Calculated properties

Q: What does r2SCAN+SOC give for SrCa3Ag6Al2 (R3m)?
A: The electronic density of states near the Fermi level (within about 0.4 eV) is 0.479 states/eV per atom.

Q: What does DFT-r2SCAN give for RhFeZr2 (No. 65)?
A: The electronic density of states near the Fermi level (within about 0.4 eV) is 0.653 states/eV per atom, the spin polarization near the Fermi level is 18.25 %, the maximum phonon frequency at Γ (simulation cell) is 241.7 cm^-1 and the largest local magnetic moment (spin contribution) is 1.752 Bohr magnetons.